indium mononitride (P6₃mc), wurtzite structure, in shear on (0001) along [1-100], other stresses relaxed by PBEsol -> true shear stress (at 1.4% shear strain) 0.67 GPa, true shear stress (at 3.5% shear strain) 1.67 GPa, true shear stress (at 7% shear strain) 3.29 GPa, true shear stress (at 10.5% shear strain) 4.80 GPa, true shear stress (at 14% shear strain) 6.14 GPa, true shear stress (at 17.5% shear strain) 7.30 GPa
reaction NiCp2* + H* → Ni(Cp)* + CpH* on Ni(111) by r²SCAN+rVV10//rev-vdW-DF2 (remark: this method puts whole depositions too far uphill) -> reaction energy (each species adsorbed separately) -1.06 eV
amorphous Ga-Zn oxide (Ga:Zn = 5:1), O atom (bonded to 3 Ga at 1.87 to 2.11 Å), defect-free, quenched sample 5 by r2SCAN (remark: such values missed their lab check; a learned potential made the glass) -> quadrupole coupling C_Q of ¹⁷O 3.35 MHz, field-gradient asymmetry η 0.67
amorphous In-Ga-Zn oxide (In:Ga:Zn = 2:3:1), O atom (neighbours Ga at 1.86 Å (which has 4 O), Ga at 2.09 Å (6 O), In at 2.22 Å (5 O), In at 2.33 Å (5 O); 3.44 Å from the defect) at an O vacancy holding one H (charge -1; as H on metal; the missing O was bonded to 2 In and 2 Ga; nearest metals Ga at 1.8 Å, In at 2.4 Å, Ga at 2.5 Å, In at 3.1 Å and In at 3.3 Å) by LAK ΔSCF on r²SCAN geometries (remark: not checked against measurements; a learned potential made the glass; it may ionize in a larger cell; metals trap two of the electrons, and in HSE06 such forms are almost never as stable as charge +1; without the cell's charged background, about 0.2 eV higher per unit of positive charge) -> core-level O 1s binding-energy shift (relative to its element's mean in the defect-free film) 0.09 eV
SiO₂(0001) (α-quartz, 9.7 F per nm²) after adsorbing 5.6 HF per nm², 1.44 nm² cell by r²SCAN+rVV10 (remark: a rebuilt layer, which a real surface needn't reach) -> number of broken back bonds in the cell 4
thermal ALD of Al₃Ta on Al-terminated Al₃Ta(110) using TaBr₅ and then Al(CH₃)₃, doses: 10 Pa for 2 s then 100 Pa for 10 s, with 5 s purges by a mean-field microkinetic model on r²SCAN+rVV10//rev-vdW-DF2 (worse than guessing on published processes) (remark: this model missed its lab check; saturation is unsure, as dense layers rebuild the surface; no growth of Al3Ta, with solid TaC favoured; that may be false, as this functional puts deposition too far uphill; the amount may depend on the film's assumed reach; the co-reactant alone keeps depositing its own metal; not yet steady) -> net Al growth per cycle (300 °C) 0.019 atoms/nm²
a shorted capacitor of polar (Pca21) Hf0.5Zr0.5O2 (111) between Rh(111) electrodes, 6 cation planes thick, ordered alloy, fcc Rh strained to fit the film, abrupt single-domain model, polarization counted from cubic fluorite, with 1/2 O removed and 1/2 N added for each outermost cation at its top interface, polarized toward the top interface by PBEsol on r²SCAN+rVV10 geometries (remark: not checked against measurements) -> shift of the top interface's electron barrier from the stoichiometric interface's -0.38 eV
4H-carborundum, silicon-site magnesium (MgSi), 4H polytype, charge -1, nearly C3v symmetry, local vibrational mode: the 3rd highest of 4, mostly of atoms other than the defect's Mg, in a phonon gap by r2SCAN (remark: its lab check passed, but had no case like this) -> isotope shift of the harmonic wavenumber (²⁶Mg in place of ²⁴Mg at the defect's Mg) -1.2 cm-1, isotope shift of the harmonic wavenumber (¹³C in place of ¹²C at a C 2.09 Å from the defect's Mg) -15.5 cm-1